Simulation summary

Task: estimate the DFT-HSE06 result for LiY₃SiSe₇ (P6₃, No. 173).
Answer: computed electronic band gap 2.81 eV